## barium hexafluorohafnate (BaHfF6) (Cmme, orthorhombic)
PBE0 results
net spin moment: 0.00 Bohr magnetons per atom

## CsI3Ni (Pm-3m, cubic)
r2SCAN+U results
net spin moment: 0.00 Bohr magnetons per atom

## Ba2Cu3P4Ta (P42/nnm, tetragonal)
r²SCAN results
net spin moment: 0.00 Bohr magnetons per atom

## Ti5Ni4 (P63/mcm)
r²SCAN results
net spin moment: 0.00 Bohr magnetons per atom

## Cl3Hg2K (P4/nmm, tetragonal)
r2SCAN+rVV10 results
net spin moment: 0.00 Bohr magnetons per atom

## BaGa2Te4 (I422)
r2SCAN+rVV10 results
net spin moment: 0.00 Bohr magnetons per atom

## ClH6Si2 (P1, triclinic)
r2SCAN+D4 results
net spin moment: 0.00 Bohr magnetons per atom

## BNb5Si3 (P63/mcm, hexagonal)
PBE results
net spin moment: 0.00 Bohr magnetons per atom

## AcCrAsH (P4/nmm)
r²SCAN results
net spin moment: 0.00 Bohr magnetons per atom

## Br6SnTh (P-1, triclinic)
r2SCAN+rVV10 results
net spin moment: 0.00 Bohr magnetons per atom

## STaW (P4/nmm, tetragonal)
PBE results
net spin moment: 0.00 Bohr magnetons per atom

## Hf2MnIr (R-3m)
r²SCAN results
net spin moment: 0.69 Bohr magnetons per atom

## CaLa3CuSb4 (R3m)
PBE results
net spin moment: 0.00 Bohr magnetons per atom

## O'3-sodium nickel oxide
HSE06+D3 results
net spin moment: 0.25 Bohr magnetons per atom

## PtSi2Y (Cmcm, orthorhombic)
r²SCAN results
net spin moment: 0.00 Bohr magnetons per atom

## KPtTaTe3 (P21/m, monoclinic)
r²SCAN results
net spin moment: 0.00 Bohr magnetons per atom

## CsScSiO4 (F-43m)
r²SCAN results
net spin moment: 0.00 Bohr magnetons per atom

## InKP2 (P-421m, tetragonal)
r2SCAN+rVV10 results
net spin moment: 0.00 Bohr magnetons per atom

## Bi2O4Pb2S (Cmmm, orthorhombic)
rev-vdW-DF2 results
net spin moment: 0.00 Bohr magnetons per atom

## Ca2Fe2O8Ru (C2, monoclinic)
r²SCAN results
remark: the magnetic order is undecided
net spin moment: 0.00 Bohr magnetons per atom

## CrWO4 (I41md)
r2SCAN+U results
net spin moment: 0.67 Bohr magnetons per atom

## Cs5CuSe3 (R3m)
PBE results
net spin moment: 0.00 Bohr magnetons per atom

## Ag2Sn2Te3 (R-3m, rhombohedral)
r2SCAN+rVV10 results
net spin moment: 0.00 Bohr magnetons per atom

## CsMnO4 (Pnma)
r2SCAN+U results
net spin moment: 0.00 Bohr magnetons per atom

## F7In4Sc (F-43m, cubic)
r2SCAN+U results
net spin moment: 0.00 Bohr magnetons per atom

## AlAuLa (P-6m2, hexagonal)
r²SCAN results
net spin moment: 0.00 Bohr magnetons per atom

## MnRhSb (F-43m, cubic)
PBE results
net spin moment: 1.12 Bohr magnetons per atom
measured: saturation moment per atom 1.21 μB (C1_b half-Heusler)

## TaO2Cl2 (C2/c)
r2SCAN+rVV10 results
net spin moment: 0.00 Bohr magnetons per atom

## Th3P4-type As4Np3
PBE results
net spin moment: 1.31 Bohr magnetons per atom
measured: saturation moment per atom 0.57 μB (magnetization)

## HLiSrTe (P3m1, trigonal)
PBE results
net spin moment: 0.00 Bohr magnetons per atom

## RbS4TaTl2 (I-42m, tetragonal)
r²SCAN results
net spin moment: 0.00 Bohr magnetons per atom

## chromium(II) iodide (CrI2) (Immm, orthorhombic)
r2SCAN+rVV10 results
net spin moment: 0.00 Bohr magnetons per atom